DFT results

LAK + Boltzmann transport with a constant mean free path run on epsilon1-Cu₃Ge (No. 59), r2SCAN-relaxed structure, a < c < b (remark: the same calculation in r2SCAN missed its lab check) finished: apparent carrier density from the size of the mean Hall coefficient at 295 K = 4.57 ×10²² cm⁻³, Hall mobility at 295 K per nm of mean free path = 1.44 cm²/(V s)